Relaxed structures from a DFT study of the reaction N-H* + Sb(OEt)3 → N-Sb(OEt)2* + EtOH (first ligand exchange) on β-Si3N4(0001) with 6.0 NH2 and 6.0 NH per nm²

They can include metastable forms and reference structures, such as a clean host or a free molecule. Learned potentials proposed many of the starting structures, and made any amorphous part.

A slab (C4H54N69O2SbSi45), relaxed in r2SCAN+rVV10 with the first 60 atoms held:
175
Lattice="13.1581 0 0 -6.5791 11.3953 0 0 0 27.5" pbc="T T F"
H 10.907 0.976 6
H 6.859 1.361 6
H 1.971 1.461 6
H 4.328 4.775 6
H 0.28 5.159 6
H 8.55 5.26 6
H -2.251 8.573 6
H 6.859 8.958 6
H 1.971 9.058 6
H 4.546 1.866 6.36
H -0.657 2.727 6.36
H 9.269 3.005 6.359
H -2.033 5.664 6.36
H 5.922 6.525 6.36
H 2.689 6.803 6.359
H 4.546 9.463 6.36
H -0.657 10.323 6.36
H -3.89 10.602 6.359
N 8.772 0 7.197
Si 10.487 0.212 7.197
Si 7.731 1.379 7.197
Si 1.52 2.207 7.197
N -0.203 2.392 7.197
N 4.609 2.426 7.197
N 8.752 2.779 7.197
N 2.193 3.798 7.197
Si 3.908 4.011 7.197
Si 1.152 5.177 7.197
Si 8.099 6.006 7.197
N -1.97 6.225 7.197
N 6.376 6.191 7.197
N 2.173 6.577 7.197
N -4.386 7.597 7.197
Si -2.672 7.809 7.197
Si 7.731 8.975 7.197
Si 1.52 9.804 7.197
N -0.203 9.989 7.197
N 4.609 10.023 7.197
N -4.406 10.375 7.197
N 4.386 0 8.649
N 10.985 1.02 8.649
N 1.97 1.372 8.649
N 6.783 1.406 8.649
Si 5.059 1.591 8.649
Si -1.152 2.42 8.649
Si 9.251 3.586 8.649
N -2.193 3.799 8.649
N 4.406 4.818 8.649
N 0.203 5.205 8.649
N 8.549 5.171 8.649
Si -1.52 5.389 8.649
Si 5.427 6.218 8.649
Si 2.672 7.384 8.649
N 4.386 7.597 8.649
N -2.173 8.617 8.649
N 1.97 8.969 8.649
N 6.782 9.003 8.649
Si 5.059 9.188 8.649
Si -1.152 10.017 8.649
Si -3.908 11.183 8.649
N 8.772 -0.001 10.137
Si 10.494 0.199 10.099
Si 7.737 1.39 10.103
Si 1.505 2.208 10.102
N -0.219 2.394 10.094
N 4.616 2.413 10.092
N 8.76 2.791 10.096
N 2.193 3.799 10.132
Si 3.914 3.999 10.102
Si 1.159 5.19 10.102
Si 8.086 6.006 10.103
N -1.961 6.213 10.094
N 6.361 6.189 10.095
N 2.181 6.592 10.095
N -4.386 7.597 10.131
Si -2.665 7.798 10.102
Si 7.738 8.987 10.102
Si 1.505 9.804 10.104
N -0.22 9.989 10.096
N 4.617 10.009 10.093
N -4.401 10.39 10.094
N 4.381 0 11.645
N 10.994 1.003 11.552
N 1.943 1.375 11.559
N 6.792 1.417 11.556
Si 5.071 1.585 11.552
Si -1.165 2.414 11.554
Si 9.246 3.601 11.558
N -2.193 3.802 11.649
N 4.412 4.798 11.557
N 0.217 5.221 11.556
N 8.533 5.175 11.556
Si -1.504 5.389 11.556
Si 5.419 6.203 11.558
Si 2.67 7.401 11.556
N 4.388 7.594 11.646
N -2.167 8.6 11.557
N 1.95 8.974 11.561
N 6.794 9.015 11.555
Si 5.075 9.181 11.553
Si -1.165 10.007 11.558
Si -3.916 11.198 11.557
N -0.162 2.438 12.944
N 4.542 2.444 12.931
N 8.752 2.721 12.935
N 6.424 6.213 12.94
N -2.015 6.253 12.938
N 2.184 6.521 12.937
N -0.16 10.029 12.939
N 4.55 10.044 12.929
N -4.407 10.319 12.938
Si 10.473 0.225 13.008
Si 7.712 1.367 13.026
Si 1.535 2.211 13.022
Si 3.895 4.023 13.019
Si 1.147 5.167 13.018
Si 8.119 6.001 13.023
Si -2.682 7.825 13.021
Si 7.723 8.956 13.019
Si 1.531 9.805 13.026
N 8.771 0.002 13.207
N 2.19 3.8 13.186
N 8.772 7.594 13.183
H 4.11 1.81 13.603
H -0.476 3.161 13.593
H -2.438 5.619 13.617
H 2.945 6.467 13.614
H 6.085 6.889 13.624
H 4.133 9.412 13.612
H -3.65 10.276 13.62
H -0.493 10.706 13.627
H 9.46 2.734 13.665
N 10.961 1.084 14.424
N 6.699 1.309 14.424
N 2.094 1.374 14.425
H 11.921 1.421 14.397
H 5.985 2.028 14.441
N 4.343 4.919 14.427
N 0.143 5.103 14.424
N 8.697 5.184 14.429
N -2.244 8.729 14.426
N 6.714 8.89 14.422
N 2.083 8.959 14.429
H 1.791 7.995 14.518
H 6.046 9.638 14.541
H 1.781 0.423 14.562
H 8.407 4.237 14.629
H 5.324 5.128 14.553
H -0.525 5.85 14.551
H -1.268 8.948 14.562
H 7.27 1.378 15.261
H 2.054 1.904 15.284
H 3.919 4.596 15.285
H 0.643 4.901 15.278
H 8.693 5.748 15.266
H -2.681 8.422 15.283
H 7.204 8.693 15.284
H 1.954 9.461 15.297
H -0.211 2.599 15.992
Sb 10.292 0.586 16.239
O 9.04 2.139 16.308
H -1.767 3.343 16.369
H 6.881 3.624 16.623
C -0.95 2.744 16.791
O 11.73 1.476 17.239
H 8.266 4.486 17.311
C 8.357 2.351 17.542
C 7.583 3.648 17.46
H 0.055 4.444 17.655
H 7.668 1.518 17.75
C -0.315 3.462 17.962
H 9.074 2.396 18.374
H 0.52 2.885 18.362
H 7.021 3.819 18.38
H -1.043 3.607 18.762

A slab (C4H54N69O2SbSi45), relaxed in r2SCAN+rVV10 with the first 60 atoms held:
175
Lattice="13.1581 0 0 -6.5791 11.3953 0 0 0 27.5" pbc="T T F"
H 10.907 0.976 6
H 6.859 1.361 6
H 1.971 1.461 6
H 4.328 4.775 6
H 0.28 5.159 6
H 8.55 5.26 6
H -2.251 8.573 6
H 6.859 8.958 6
H 1.971 9.058 6
H 4.546 1.866 6.36
H -0.657 2.727 6.36
H 9.269 3.005 6.359
H -2.033 5.664 6.36
H 5.922 6.525 6.36
H 2.689 6.803 6.359
H 4.546 9.463 6.36
H -0.657 10.323 6.36
H -3.89 10.602 6.359
N 8.772 0 7.197
Si 10.487 0.212 7.197
Si 7.731 1.379 7.197
Si 1.52 2.207 7.197
N -0.203 2.392 7.197
N 4.609 2.426 7.197
N 8.752 2.779 7.197
N 2.193 3.798 7.197
Si 3.908 4.011 7.197
Si 1.152 5.177 7.197
Si 8.099 6.006 7.197
N -1.97 6.225 7.197
N 6.376 6.191 7.197
N 2.173 6.577 7.197
N -4.386 7.597 7.197
Si -2.672 7.809 7.197
Si 7.731 8.975 7.197
Si 1.52 9.804 7.197
N -0.203 9.989 7.197
N 4.609 10.023 7.197
N -4.406 10.375 7.197
N 4.386 0 8.649
N 10.985 1.02 8.649
N 1.97 1.372 8.649
N 6.783 1.406 8.649
Si 5.059 1.591 8.649
Si -1.152 2.42 8.649
Si 9.251 3.586 8.649
N -2.193 3.799 8.649
N 4.406 4.818 8.649
N 0.203 5.205 8.649
N 8.549 5.171 8.649
Si -1.52 5.389 8.649
Si 5.427 6.218 8.649
Si 2.672 7.384 8.649
N 4.386 7.597 8.649
N -2.173 8.617 8.649
N 1.97 8.969 8.649
N 6.782 9.003 8.649
Si 5.059 9.188 8.649
Si -1.152 10.017 8.649
Si -3.908 11.183 8.649
N 8.774 0 10.126
Si 10.495 0.2 10.101
Si 7.739 1.389 10.102
Si 1.507 2.207 10.102
N -0.218 2.395 10.093
N 4.615 2.412 10.095
N 8.762 2.791 10.095
N 2.192 3.798 10.132
Si 3.914 3.998 10.102
Si 1.159 5.189 10.101
Si 8.085 6.007 10.101
N -1.961 6.212 10.095
N 6.36 6.189 10.094
N 2.181 6.589 10.095
N -4.387 7.597 10.132
Si -2.666 7.798 10.102
Si 7.738 8.988 10.102
Si 1.506 9.805 10.102
N -0.22 9.99 10.095
N 4.617 10.009 10.094
N -4.399 10.39 10.095
N 4.385 0.001 11.649
N 11.002 0.999 11.557
N 1.946 1.375 11.56
N 6.795 1.422 11.553
Si 5.076 1.588 11.558
Si -1.163 2.413 11.551
Si 9.247 3.602 11.557
N -2.192 3.802 11.649
N 4.409 4.8 11.557
N 0.218 5.222 11.558
N 8.532 5.175 11.556
Si -1.503 5.389 11.556
Si 5.414 6.204 11.555
Si 2.665 7.4 11.556
N 4.384 7.593 11.644
N -2.169 8.599 11.557
N 1.948 8.97 11.555
N 6.793 9.017 11.556
Si 5.073 9.178 11.554
Si -1.164 10.006 11.558
Si -3.912 11.198 11.558
N -0.159 2.451 12.941
N 4.566 2.453 12.94
N 8.757 2.723 12.937
N 6.42 6.219 12.935
N -2.017 6.251 12.94
N 2.17 6.537 12.947
N -0.164 10.011 12.943
N 4.549 10.032 12.937
N -4.405 10.32 12.94
Si 10.462 0.212 13.009
Si 7.722 1.361 13.019
Si 1.541 2.214 13.021
Si 3.901 4.025 13.023
Si 1.149 5.171 13.021
Si 8.113 6.008 13.017
Si -2.681 7.825 13.021
Si 7.724 8.957 13.018
Si 1.531 9.804 13.017
N 2.188 11.391 13.141
N 2.194 3.804 13.184
N -4.386 7.595 13.182
H 4.177 1.821 13.638
H 9.489 2.699 13.643
H -0.45 3.204 13.569
H -2.437 5.619 13.621
H 2.925 6.496 13.632
H 6.08 6.894 13.619
H 4.102 9.396 13.598
H -3.647 10.272 13.62
H -0.491 10.697 13.624
H 11.905 1.488 14.203
N 10.978 1.091 14.408
N 6.755 1.273 14.44
N 2.081 1.376 14.43
N 4.338 4.929 14.429
N 0.139 5.083 14.423
N 8.666 5.174 14.428
N -2.245 8.724 14.43
N 6.718 8.882 14.422
N 2.104 9.021 14.449
H 1.784 0.418 14.548
H 6.023 9.606 14.527
H 6.109 2.028 14.619
H 8.336 4.228 14.558
H 5.318 5.132 14.565
H -0.526 5.829 14.571
H 1.787 8.083 14.641
H -1.267 8.941 14.562
H 7.322 1.054 15.253
H 2.001 1.899 15.291
H 3.905 4.607 15.284
H 0.621 4.84 15.277
H 8.577 5.71 15.28
H -2.675 8.404 15.287
H 7.205 8.703 15.289
H 2.036 9.622 15.263
H 11.003 3.522 15.487
Sb 11.011 0.446 16.305
O 9.026 0.355 16.455
H 9.566 3.221 16.47
C 10.653 3.37 16.514
H -2.596 5.48 16.906
H 0.112 10.588 16.902
O 11.28 2.225 17.095
C -2.166 4.58 17.355
H -1.084 4.71 17.411
H 6.595 0.863 17.467
C 0.441 11.277 17.682
C 1.952 11.346 17.734
H 2.36 10.362 18.011
H -2.55 4.474 18.371
H 8.847 0.664 18.507
H 0.045 10.934 18.64

A slab (C4H54N69O2SbSi45), relaxed in r2SCAN+rVV10 with the first 60 atoms held:
175
Lattice="13.1581 0 0 -6.5791 11.3953 0 0 0 27.5" pbc="T T F"
H 10.907 0.976 6
H 6.859 1.361 6
H 1.971 1.461 6
H 4.328 4.775 6
H 0.28 5.159 6
H 8.55 5.26 6
H -2.251 8.573 6
H 6.859 8.958 6
H 1.971 9.058 6
H 4.546 1.866 6.36
H -0.657 2.727 6.36
H 9.268 3.005 6.359
H -2.033 5.664 6.36
H 5.922 6.525 6.36
H 2.69 6.803 6.359
H 4.546 9.463 6.36
H -0.657 10.323 6.36
H -3.89 10.602 6.359
N 8.772 0 7.197
Si 10.487 0.212 7.197
Si 7.731 1.378 7.197
Si 1.52 2.207 7.197
N -0.203 2.392 7.197
N 4.609 2.426 7.197
N 8.752 2.779 7.197
N 2.193 3.798 7.197
Si 3.908 4.011 7.197
Si 1.152 5.177 7.197
Si 8.099 6.006 7.197
N -1.97 6.225 7.197
N 6.376 6.19 7.197
N 2.173 6.577 7.197
N -4.386 7.597 7.197
Si -2.672 7.809 7.197
Si 7.731 8.975 7.197
Si 1.52 9.804 7.197
N -0.203 9.989 7.197
N 4.609 10.023 7.197
N -4.406 10.375 7.197
N 4.386 0 8.649
N 10.985 1.02 8.649
N 1.97 1.372 8.649
N 6.782 1.406 8.649
Si 5.059 1.591 8.649
Si -1.152 2.42 8.649
Si 9.251 3.586 8.649
N -2.193 3.798 8.649
N 4.406 4.818 8.649
N 0.203 5.205 8.649
N 8.549 5.171 8.649
Si -1.52 5.39 8.649
Si 5.427 6.218 8.649
Si 2.672 7.384 8.649
N 4.386 7.597 8.649
N -2.173 8.617 8.649
N 1.97 8.969 8.649
N 6.782 9.003 8.649
Si 5.059 9.188 8.649
Si -1.152 10.017 8.649
Si -3.908 11.183 8.649
N 8.772 0 10.138
Si 10.493 0.199 10.1
Si 7.737 1.39 10.103
Si 1.505 2.208 10.102
N -0.22 2.394 10.096
N 4.615 2.413 10.092
N 8.76 2.791 10.095
N 2.192 3.799 10.132
Si 3.914 3.999 10.102
Si 1.159 5.189 10.102
Si 8.086 6.006 10.103
N -1.962 6.213 10.094
N 6.361 6.188 10.095
N 2.18 6.592 10.096
N -4.386 7.597 10.131
Si -2.665 7.799 10.103
Si 7.738 8.986 10.102
Si 1.505 9.804 10.105
N -0.22 9.988 10.096
N 4.617 10.009 10.093
N -4.401 10.39 10.094
N 4.381 -0.001 11.646
N 10.994 1.001 11.554
N 1.943 1.375 11.559
N 6.791 1.415 11.553
Si 5.07 1.584 11.551
Si -1.165 2.412 11.556
Si 9.245 3.601 11.557
N 4.411 4.799 11.557
N 0.216 5.221 11.556
N 8.534 5.175 11.557
Si -1.505 5.389 11.556
Si 5.419 6.203 11.558
Si 2.669 7.402 11.556
N 4.388 7.593 11.646
N -2.168 8.6 11.557
N 1.951 8.975 11.562
N 6.794 9.014 11.555
Si 5.075 9.179 11.552
Si -1.165 10.007 11.558
Si -3.917 11.197 11.557
N -2.193 3.801 11.65
N -0.163 2.435 12.946
N 4.539 2.444 12.928
N 8.748 2.721 12.932
N 6.424 6.213 12.941
N -2.014 6.254 12.939
N 2.182 6.523 12.938
N -0.16 10.027 12.94
N 4.551 10.042 12.928
N -4.409 10.32 12.939
Si 10.475 0.221 13.011
Si 7.709 1.366 13.024
Si 1.535 2.211 13.022
Si 3.894 4.024 13.018
Si 1.146 5.168 13.017
Si 8.119 6.001 13.026
Si -2.683 7.826 13.021
Si 7.721 8.956 13.02
Si 1.532 9.805 13.028
N 8.771 0.004 13.211
N 2.189 3.801 13.186
N 8.771 7.594 13.184
H 4.109 1.81 13.601
H -0.476 3.158 13.596
H -2.436 5.621 13.618
H 2.94 6.473 13.618
H 6.085 6.892 13.622
H 4.143 9.41 13.616
H -3.654 10.278 13.622
H -0.492 10.705 13.627
H 9.445 2.746 13.671
N 10.969 1.066 14.43
N 6.688 1.304 14.415
N 2.097 1.378 14.426
H 11.922 1.42 14.412
H 5.98 2.028 14.428
N 4.344 4.919 14.427
N 0.144 5.104 14.424
N 8.697 5.186 14.433
N -2.246 8.729 14.427
N 6.715 8.889 14.424
N 2.085 8.965 14.434
H 5.324 5.131 14.544
H 1.787 8.005 14.537
H 1.783 0.43 14.577
H 8.444 4.228 14.629
H -0.52 5.855 14.556
H -1.27 8.948 14.564
H 6.055 9.643 14.556
H 7.242 1.375 15.261
H 2.081 1.917 15.28
H 3.933 4.583 15.287
H 0.647 4.899 15.276
H 8.706 5.744 15.274
H -2.684 8.423 15.284
H 7.204 8.673 15.281
H 1.969 9.478 15.298
O 9.047 2.387 16.138
H -0.118 2.548 16.07
Sb 10.184 0.748 16.235
H -1.666 3.387 16.176
H 6.906 3.904 16.462
C -0.939 2.801 16.755
O 11.63 1.602 17.253
C 8.673 3.041 17.345
H 6.603 2.412 17.359
C 7.186 3.335 17.352
H 9.246 3.975 17.419
H 0.051 4.532 17.579
C -0.418 3.607 17.924
H 8.942 2.444 18.229
H 6.916 3.918 18.235
H 0.319 3.033 18.487
H -1.233 3.869 18.6

A slab (C4H54N69O2SbSi45), relaxed in r2SCAN+rVV10 with the first 60 atoms held:
175
Lattice="13.1581 0 0 -6.5791 11.3953 0 0 0 27.5" pbc="T T F"
H 10.907 0.976 6
H 6.859 1.361 6
H 1.971 1.461 6
H 4.328 4.775 6
H 0.28 5.159 6
H 8.55 5.26 6
H -2.251 8.573 6
H 6.859 8.958 6
H 1.971 9.058 6
H 4.546 1.866 6.36
H -0.657 2.727 6.36
H 9.269 3.005 6.359
H -2.033 5.664 6.36
H 5.922 6.525 6.36
H 2.689 6.803 6.359
H 4.546 9.463 6.36
H -0.657 10.323 6.36
H -3.89 10.602 6.359
N 8.772 0 7.197
Si 10.487 0.212 7.197
Si 7.731 1.379 7.197
Si 1.52 2.207 7.197
N -0.203 2.392 7.197
N 4.609 2.426 7.197
N 8.752 2.779 7.197
N 2.193 3.798 7.197
Si 3.908 4.011 7.197
Si 1.152 5.177 7.197
Si 8.099 6.006 7.197
N -1.97 6.225 7.197
N 6.376 6.191 7.197
N 2.173 6.577 7.197
N -4.386 7.597 7.197
Si -2.672 7.809 7.197
Si 7.731 8.975 7.197
Si 1.52 9.804 7.197
N -0.203 9.989 7.197
N 4.609 10.023 7.197
N -4.406 10.375 7.197
N 4.386 0 8.649
N 10.985 1.02 8.649
N 1.97 1.372 8.649
N 6.783 1.406 8.649
Si 5.059 1.591 8.649
Si -1.152 2.42 8.649
Si 9.251 3.586 8.649
N -2.193 3.799 8.649
N 4.406 4.818 8.649
N 0.203 5.205 8.649
N 8.549 5.171 8.649
Si -1.52 5.389 8.649
Si 5.427 6.218 8.649
Si 2.672 7.384 8.649
N 4.386 7.597 8.649
N -2.173 8.617 8.649
N 1.97 8.969 8.649
N 6.782 9.003 8.649
Si 5.059 9.188 8.649
Si -1.152 10.017 8.649
Si -3.908 11.183 8.649
N 8.772 0 10.134
Si 10.493 0.201 10.102
Si 7.738 1.392 10.103
Si 1.506 2.208 10.102
N -0.22 2.391 10.095
N 4.619 2.413 10.094
N 8.76 2.793 10.095
N 2.194 3.798 10.131
Si 3.915 3.999 10.102
Si 1.16 5.189 10.103
Si 8.085 6.006 10.102
N -1.961 6.211 10.095
N 6.36 6.19 10.095
N 2.182 6.591 10.095
N -4.386 7.596 10.129
Si -2.666 7.796 10.102
Si 7.739 8.987 10.101
Si 1.505 9.805 10.099
N -0.219 9.989 10.093
N 4.617 10.01 10.096
N -4.4 10.389 10.094
N 4.383 0 11.643
N 10.989 1.002 11.558
N 1.95 1.377 11.556
N 6.796 1.42 11.559
Si 5.075 1.585 11.555
Si -1.163 2.41 11.557
Si 9.247 3.603 11.557
N -2.192 3.799 11.648
N 4.413 4.799 11.557
N 0.218 5.219 11.558
N 8.532 5.175 11.557
Si -1.503 5.387 11.557
Si 5.418 6.205 11.558
Si 2.67 7.4 11.556
N -2.171 8.6 11.555
N 1.953 8.974 11.553
N 6.797 9.017 11.556
Si 5.079 9.184 11.555
Si -1.169 10.005 11.55
Si -3.914 11.2 11.555
N 4.389 7.598 11.654
N -0.158 2.422 12.939
N 4.559 2.446 12.937
N 8.756 2.724 12.938
N 6.425 6.218 12.939
N -2.013 6.254 12.937
N 2.184 6.519 12.94
N -0.16 10.022 12.925
N 4.567 10.054 12.937
N -4.404 10.325 12.938
Si 10.48 0.231 13.023
Si 7.721 1.366 13.025
Si 1.536 2.209 13.021
Si 3.897 4.019 13.017
Si 1.144 5.161 13.023
Si 8.121 6.009 13.021
Si -2.678 7.826 13.023
Si 7.726 8.963 13.02
Si 1.529 9.81 13.009
N 8.773 0 13.198
N 2.193 3.798 13.182
N -4.384 7.6 13.182
H 4.138 1.813 13.617
H 9.511 2.685 13.621
H -0.5 3.094 13.625
H -2.409 5.622 13.632
H 2.95 6.453 13.611
H 6.087 6.896 13.621
H 4.208 9.418 13.643
H -3.649 10.286 13.622
H -0.516 10.667 13.629
N 10.922 1.131 14.428
N 6.726 1.303 14.435
N 2.097 1.378 14.429
N 4.347 4.915 14.424
N 0.151 5.103 14.436
N 8.678 5.179 14.43
N -2.236 8.72 14.434
N 6.733 8.892 14.432
N 2.01 8.965 14.431
H 6.043 2.04 14.55
H 1.763 7.978 14.456
H 1.783 0.429 14.568
H 11.901 1.331 14.573
H 8.365 4.231 14.575
H 5.329 5.113 14.551
H -0.488 5.873 14.576
H -1.252 8.867 14.608
H 6.094 9.65 14.622
H 10.466 0.861 15.288
H 7.229 1.132 15.296
H 2.037 1.916 15.282
H 3.917 4.596 15.281
H 0.67 4.918 15.284
H 8.639 5.719 15.283
H 4.438 7.649 15.336
H -2.701 8.408 15.276
H 7.228 8.619 15.269
Sb 2.136 9.794 16.237
C 4.148 7.661 16.393
H 3.263 7.017 16.496
O 3.848 8.995 16.802
H 5.578 6.138 16.92
O 1.017 8.325 16.953
C 5.279 7.137 17.25
H 6.145 7.798 17.177
H 0.552 6.004 18.125
H -0.862 7.051 18.293
H 4.983 7.084 18.299
C 1.021 8.09 18.355
C 0.158 6.881 18.641
H 2.046 7.916 18.711
H 0.633 8.965 18.896
H 0.132 6.67 19.712
